Computed values

| compound | symmetry | case | method | remark | result |
|---|---|---|---|---|---|
| Ba2IrO6 | #225 | +4.5% biaxial strain parallel to (110), zero out-of-plane strain | TM | - | electronic density of states near the Fermi level (within about 0.2 eV) 0.715 states/eV per atom |
| Mn5ZnGa4 | P4/mmm | +0.8% biaxial strain in the (001) plane | SOGGA11 | - | electronic density of states near the Fermi level (within about 0.2 eV) 0.555 states/eV per atom; spin polarization around the Fermi energy -26.69 %; largest on-site spin moment 2.419 Bohr magnetons |
| Mn3Ag4In | I4/mmm | on the lattice of Mn3Pd4In | DFT (r2SCAN) | - | electronic density of states near the Fermi level (within about 0.2 eV) 0.387 states/eV per atom; spin polarization around the Fermi energy -26.76 %; largest on-site spin moment 3.982 Bohr magnetons |
| Co3Ni5 | #123 | - | PBEsol+SOC | - | electronic density of states near the Fermi level (within about 0.2 eV) 1.035 states/eV per atom; largest on-site spin moment 1.680 Bohr magnetons; max. abs. orbital moment on a single atom 0.076 Bohr magnetons |
| VCu2 | #71 | - | hybrid DFT (HSE06) | - | electronic density of states near the Fermi level (within about 0.2 eV) 0.220 states/eV per atom; mean Fermi speed 5.724 10⁵ m/s |
| Zr4AlSiC2 | #187 | lattice parameters set to Zr4GaSiC2 values | MS2 | - | electronic density of states near the Fermi level (within about 0.2 eV) 0.367 states/eV per atom |
| CoCuInSb | #10 | uniaxial [010] strain of -0.8% | mBEEF | - | electronic density of states near the Fermi level (within about 0.2 eV) 0.485 states/eV per atom |
| C15 NbCo2 | - | uniaxial [111] strain of -1.2% | r²SCAN-L | - | electronic density of states near the Fermi level (within about 0.2 eV) 1.583 states/eV per atom; strain energy 2.196 meV atom⁻¹; longitudinal stress in uniaxial tension (+) or compression (−) -4.309 GPa |
| Au4B | #166 | -2.4% biaxial strain parallel to (0001) | DFT-PBEsol | - | electronic density of states near the Fermi level (within about 0.2 eV) 0.376 states/eV per atom; strain energy 9.879 meV atom⁻¹; mean in-plane stress σ_∥ (positive = tensile) -4.205 GPa |
| L12 Pt3Al | - | +2% biaxial strain parallel to (111) | LAK | - | electronic density of states near the Fermi level (within about 0.2 eV) 0.692 states/eV per atom; mean Fermi speed 3.907 10⁵ m/s; strain energy 12.11 meV atom⁻¹; mean in-plane stress σ_∥ (positive = tensile) 6.173 GPa |
| ZrV2S4 | #8 | - | OFR2 | - | electronic density of states near the Fermi level (within about 0.2 eV) 0.350 states/eV per atom; largest on-site spin moment 2.157 Bohr magnetons |
| Ta2PdSb3 | P-4m2 | - | DFT (r2SCAN) | - | electronic density of states near the Fermi level (within about 0.2 eV) 0.643 states/eV per atom; Hill shear modulus 60.09 GPa; Hill-averaged Young's modulus 157.8 GPa; C11 186.9 GPa; C12 121.8 GPa; C13 102.9 GPa |
| Pt3Cu4 | #160 | - | HSE12s | - | electronic density of states near the Fermi level (within about 0.2 eV) 0.312 states/eV per atom |
| CuSbTe | Pmn21 | - | r²SCAN-L | - | electronic density of states near the Fermi level (within about 0.2 eV) 0.383 states/eV per atom |
| MnPt2Co3 | C2/m | - | hybrid DFT (HSE06) | doubtful: the cell isn't fully relaxed | electronic density of states near the Fermi level (within about 0.2 eV) 0.339 states/eV per atom; spin polarization around the Fermi energy -43.19 %; largest on-site spin moment 4.182 Bohr magnetons |
| Hf2Zr6ON | #225 | uniaxial [110] strain of +1% | DFT (LDA) | - | electronic density of states near the Fermi level (within about 0.2 eV) 0.808 states/eV per atom |
| ZrTaNb6 | #38 | +1.2% shear deformation between [001] and [010] | HISS | - | electronic density of states near the Fermi level (within about 0.2 eV) 0.988 states/eV per atom; strain energy 0.211 meV atom⁻¹; tangential stress 0.370 GPa |
| Nb2Co3Ir | #166 | - | MS-B86bl | - | electronic density of states near the Fermi level (within about 0.2 eV) 1.456 states/eV per atom |
| ordered Ga0.4In0.6N | #139 | - | DFT-PBEsol | - | electronic density of states near the Fermi level (within about 0.2 eV) 0.097 states/eV per atom |
| Mn5Pb2Al | #139 | - | PBEsol+SOC | - | electronic density of states near the Fermi level (within about 0.2 eV) 0.947 states/eV per atom; largest on-site spin moment 2.843 Bohr magnetons; max. abs. orbital moment on a single atom 0.043 Bohr magnetons |
| Co3Pd2Pt3 | #156 | - | hybrid DFT (HSE06) | - | electronic density of states near the Fermi level (within about 0.2 eV) 0.509 states/eV per atom; spin polarization around the Fermi energy -48.11 %; largest on-site spin moment 2.343 Bohr magnetons |
| La3Cu2Ga4 | C2/m | - | r²SCAN+SOC | - | electronic density of states near the Fermi level (within about 0.2 eV) 0.565 states/eV per atom |
| Pt2Al3 | #194 | - | DFT (r2SCAN) | - | electronic density of states near the Fermi level (within about 0.2 eV) 0.393 states/eV per atom |
| PdO2F5 | #1 | uniaxial [001] strain of +1.2% | rev-vdW-DF2 | - | electronic density of states near the Fermi level (within about 0.2 eV) 0.729 states/eV per atom; strain energy 0.154 meV atom⁻¹; longitudinal stress in uniaxial tension (+) or compression (−) 0.264 GPa |